Computed values

formula & case & method & remark & shortest adsorbate–surface Cl–Pt distance [Å] & distance from Cl to the farthest surface Pt atom bonded to it [Å] & height above the topmost non-hydrogen atom of the adsorbate-free surface [Å] \\
\hline
bare (111)-oriented platinum surface & Cl atom (bonded to 3 Pt of the surface) of the adsorbed product of the step BCl3 → BCl2* + Cl*, coverage 0.94 per nm² & r2SCAN+rVV10 & the program warned about the relaxation's electronic state; the product may have lower forms & 2.46 & 2.47 & 1.8 \\